Simulation summary

## boron-doped wurtzite AlN (16.7% of cation sites), single-domain (0001) epitaxial film, -2% biaxial strain, alloy modeled by one Al40B8N48 SQS
DFT (LDA) results
remark: not checked against measurements; linear only in small strains
C11: 476 GPa
C12: 186 GPa
C13: 127 GPa
C33: 440 GPa
C44: 120 GPa

## AlN (wurtzite), Mg content 16.7% and Hf content 16.7% of cation sites, single-domain (0001) epitaxial film, -1% biaxial strain, alloy modeled by one Al32Mg8Hf8N48 SQS
DFT-r2SCAN results
remark: not checked against measurements
C11: 323 GPa
C12: 145 GPa
C13: 120 GPa
C33: 260 GPa
C44: 94 GPa

## yttrium-doped wurtzite Al0.75Sc0.25N (8.33% of cation sites), single-domain (0001) epitaxial film, +1% biaxial strain, alloy modeled by one Al32Sc12Y4N48 SQS
DFT-PBEsol results
remark: not checked against measurements
C11: 271 GPa
C12: 140 GPa
C13: 126 GPa
C33: 182 GPa
C44: 97 GPa

## ZrO2:Ca (Pca2₁, 9.38% cation-site substitution, 4.69% of O sites vacant for charge balance), mechanically free, single Zr29Ca3O61 SQS, monodomain, long axis as 1, polarization as 3, sign of P taken from the fluorite reference
r2SCAN+rVV10 results
remark: not checked against measurements; the polar phase is strongly distorted
C11: 320 GPa
C22: 358 GPa
C33: 364 GPa
C23: 126 GPa
C13: 105 GPa
C12: 124 GPa

## AlN (wurtzite), Ca content 16.7% and Si content 16.7% of cation sites, σ = 0, monodomain, single SQS configuration, Al32Ca8Si8N48
DFT-r2SCAN results
remark: not checked against measurements
C11: 312 GPa
C12: 127 GPa
C13: 98 GPa
C33: 289 GPa
C44: 93 GPa

## ZrO2 (Pca2₁) doped with Ti at 6.25% of the cation sublattice, (111) film, 0% biaxial strain, Zr30Ti2O64 SQS cell, single domain, axis 1 = long axis, axis 3 ∥ P (fluorite reference)
DFT-PBEsol results
remark: not checked against measurements
C11: 318 GPa
C22: 359 GPa
C33: 351 GPa
C23: 112 GPa
C13: 87 GPa
C12: 118 GPa

## gadolinium-doped wurtzite GaN (16.7% of cation sites), single-domain (0001) epitaxial film, -3% biaxial strain, alloy modeled by one Ga40Gd8N48 SQS
DFT-PBEsol results
remark: not checked against measurements
C11: 297 GPa
C12: 154 GPa
C13: 120 GPa
C33: 322 GPa
C44: 58 GPa

## Hf0.5Zr0.5O2:Ba (Pca2₁, 3.12% cation-site substitution, 1.56% of O sites vacant for charge balance), (001) film, +3% biaxial strain, Zr16Hf15BaO63 SQS cell, single domain, axis 1 = long axis, axis 3 ∥ P (fluorite reference)
DFT (LDA) results
remark: not checked against measurements
C11: 215 GPa
C22: 327 GPa
C33: 316 GPa
C23: 97 GPa
C13: 66 GPa
C12: 51 GPa

## ZrO2 (Pca2₁) doped with Ce at 12.5% of the cation sublattice, (111) film, -2% biaxial strain, Zr28Ce4O64 SQS cell, single domain, axis 1 = long axis, axis 3 ∥ P (fluorite reference)
DFT (LDA) results
remark: not checked against measurements
C11: 402 GPa
C22: 404 GPa
C33: 384 GPa
C23: 152 GPa
C13: 165 GPa
C12: 184 GPa

## Hf0.5Zr0.5O2 (Pca2₁) doped with Si at 6.25% of the cation sublattice, (111) film, 0% biaxial strain, Hf15Zr15Si2O64 SQS cell, single domain, axis 1 = long axis, axis 3 ∥ P (fluorite reference)
r2SCAN+rVV10 results
remark: not checked against measurements
C11: 313 GPa
C22: 381 GPa
C33: 386 GPa
C23: 131 GPa
C13: 97 GPa
C12: 121 GPa

## GaN (wurtzite), Mg content 8.33% and Hf content 8.33% of cation sites, σ = 0, monodomain, single SQS configuration, Ga40Mg4Hf4N48
r2SCAN+rVV10 results
remark: not checked against measurements
C11: 324 GPa
C12: 136 GPa
C13: 107 GPa
C33: 323 GPa
C44: 86 GPa

## lutetium-doped wurtzite Al0.83Sc0.17N (2.08% of cation sites), σ = 0, monodomain, single SQS configuration, Al39Sc8LuN48
DFT-HSE06 results
remark: not checked against measurements
C11: 345 GPa
C12: 144 GPa
C13: 127 GPa
C33: 278 GPa
C44: 107 GPa

## Hf0.5Zr0.5O2 (Pca2₁) doped with Ge at 6.25% of the cation sublattice, (111) film, +2% biaxial strain, Hf15Zr15Ge2O64 SQS cell, single domain, axis 1 = long axis, axis 3 ∥ P (fluorite reference)
DFT-r2SCAN results
remark: not checked against measurements
C11: 109 GPa
C22: 325 GPa
C33: 322 GPa
C23: 86 GPa
C13: -16 GPa
C12: 25 GPa

## boron-doped wurtzite AlN (8.33% of cation sites), single-domain (0001) epitaxial film, -1% biaxial strain, alloy modeled by one Al44B4N48 SQS
DFT-r2SCAN results
remark: not checked against measurements
C11: 444 GPa
C12: 157 GPa
C13: 112 GPa
C33: 420 GPa
C44: 125 GPa

## ZrO2:In (Pca2₁, 6.25% cation-site substitution, 1.56% of O sites vacant for charge balance), (001) film, 0% biaxial strain, Zr30In2O63 SQS cell, single domain, axis 1 = long axis, axis 3 ∥ P (fluorite reference)
r2SCAN+rVV10 results
remark: not checked against measurements
C11: 360 GPa
C22: 379 GPa
C33: 378 GPa
C23: 129 GPa
C13: 113 GPa
C12: 145 GPa

## boron-doped wurtzite Al0.75Sc0.25N (4.17% of cation sites), σ = 0, monodomain, single SQS configuration, Al34Sc12B2N48
DFT-PBEsol results
remark: not checked against measurements
C11: 315 GPa
C12: 149 GPa
C13: 131 GPa
C33: 226 GPa
C44: 101 GPa

## wurtzite Al0.75Sc0.25N with Ca on 6.25% of the cation sites and compensating vacancies on 2.08% of the N sites, stress-free, one quasi-random Al33Sc12Ca3N47 cell, single domain
DFT-HSE06 results
remark: not checked against measurements
C11: 277 GPa
C12: 134 GPa
C13: 110 GPa
C33: 194 GPa
C44: 98 GPa

## wurtzite Al0.67Sc0.33N with Ga on 8.33% of the cation sites, stress-free, one quasi-random Al28Sc16Ga4N48 cell, single domain
DFT-r2SCAN results
remark: not checked against measurements
C11: 308 GPa
C12: 147 GPa
C13: 130 GPa
C33: 215 GPa
C44: 99 GPa

## ZrO2:La (Pca2₁, 6.25% cation-site substitution, 1.56% of O sites vacant for charge balance), (001) film, +3% biaxial strain, Zr30La2O63 SQS cell, single domain, axis 1 = long axis, axis 3 ∥ P (fluorite reference)
DFT-PBEsol results
remark: not checked against measurements
C11: 114 GPa
C22: 291 GPa
C33: 292 GPa
C23: 89 GPa
C13: 37 GPa
C12: 15 GPa

## wurtzite AlN with In on 16.7% of the cation sites, (0001) film at -2% biaxial strain, one quasi-random Al40In8N48 cell, single domain
r2SCAN+rVV10 results
remark: not checked against measurements
C11: 398 GPa
C12: 163 GPa
C13: 111 GPa
C33: 412 GPa
C44: 97 GPa

## GaN (wurtzite), Mg content 33.3% and Nb content 16.7% of cation sites, σ = 0, monodomain, single SQS configuration, Ga24Mg16Nb8N48
DFT-HSE06 results
remark: not checked against measurements
C11: 260 GPa
C12: 116 GPa
C13: 96 GPa
C33: 202 GPa
C44: 75 GPa

## polar orthorhombic (Pca21) Hf0.5Zr0.5O2 with Ti on 6.25% of the cation sites, stress-free, one quasi-random Hf15Zr15Ti2O64 cell, single domain, axis 1 the long one and 3 along the polarization as counted from fluorite
DFT-r2SCAN results
remark: not checked against measurements
C11: 295 GPa
C22: 381 GPa
C33: 377 GPa
C23: 113 GPa
C13: 70 GPa
C12: 103 GPa

## wurtzite GaN with Zn on 16.7% of the cation sites and Si on 16.7% of the cation sites, (0001) film at 0% biaxial strain, one quasi-random Ga32Zn8Si8N48 cell, single domain
DFT-PBEsol results
remark: not checked against measurements
C11: 337 GPa
C12: 128 GPa
C13: 97 GPa
C33: 374 GPa
C44: 89 GPa

## wurtzite Al0.67Sc0.33N with Ge on 18.8% of the cation sites and compensating vacancies on 6.25% of the cation sites, stress-free, one quasi-random Al20Sc16Ge9N48 cell, single domain
DFT (LDA) results
remark: not checked against measurements
C11: 265 GPa
C12: 136 GPa
C13: 117 GPa
C33: 188 GPa
C44: 92 GPa

## gadolinium-doped wurtzite GaN (33.3% of cation sites), single-domain (0001) epitaxial film, -3% biaxial strain, alloy modeled by one Ga32Gd16N48 SQS
r2SCAN+rVV10 results
remark: not checked against measurements
C11: 222 GPa
C12: 124 GPa
C13: 123 GPa
C33: 272 GPa
C44: 35 GPa

## HfO2:Sc (Pca2₁, 6.25% cation-site substitution, 1.56% of O sites vacant for charge balance), (111) film, 0% biaxial strain, Hf30Sc2O63 SQS cell, single domain, axis 1 = long axis, axis 3 ∥ P (fluorite reference)
r2SCAN+rVV10 results
remark: not checked against measurements
C11: 397 GPa
C22: 405 GPa
C33: 406 GPa
C23: 134 GPa
C13: 119 GPa
C12: 156 GPa

## wz-GaN with Ge and compensating vacancies on 12.5% and 4.17% of the cation lattice sites, respectively, σ = 0, monodomain, single SQS configuration, Ga40Ge6N48
DFT (LDA) results
remark: not checked against measurements
C11: 337 GPa
C12: 124 GPa
C13: 91 GPa
C33: 373 GPa
C44: 90 GPa

## wurtzite AlN with Mg on 25% of the cation sites and W on 8.33% of the cation sites, stress-free, one quasi-random Al32Mg12W4N48 cell, single domain
DFT-r2SCAN results
remark: not checked against measurements
C11: 299 GPa
C12: 118 GPa
C13: 101 GPa
C33: 248 GPa
C44: 93 GPa

## Al0.75Sc0.25N (wurtzite), Zn content 4.17% and Zr content 4.17% of cation sites, σ = 0, monodomain, single SQS configuration, Al32Sc12Zr2Zn2N48
DFT-HSE06 results
remark: not checked against measurements
C11: 316 GPa
C12: 146 GPa
C13: 131 GPa
C33: 228 GPa
C44: 100 GPa

## Hf0.5Zr0.5O2:Ca (Pca2₁, 3.12% cation-site substitution, 1.56% of O sites vacant for charge balance), (111) film, -2% biaxial strain, Zr16Hf15CaO63 SQS cell, single domain, axis 1 = long axis, axis 3 ∥ P (fluorite reference)
DFT (LDA) results
remark: not checked against measurements
C11: 433 GPa
C22: 404 GPa
C33: 383 GPa
C23: 141 GPa
C13: 155 GPa
C12: 190 GPa

## polar orthorhombic (Pca21) HfO2 with Lu on 6.25% of the cation sites and compensating vacancies on 1.56% of the O sites, stress-free, one quasi-random Hf30Lu2O63 cell, single domain, axis 1 the long one and 3 along the polarization as counted from fluorite
DFT-r2SCAN results
remark: not checked against measurements
C11: 372 GPa
C22: 400 GPa
C33: 400 GPa
C23: 131 GPa
C13: 111 GPa
C12: 145 GPa

## wurtzite AlN with Mg on 12.5% of the cation sites and Zr on 12.5% of the cation sites, stress-free, one quasi-random Al36Mg6Zr6N48 cell, single domain
DFT-HSE06 results
remark: not checked against measurements
C11: 331 GPa
C12: 144 GPa
C13: 121 GPa
C33: 244 GPa
C44: 107 GPa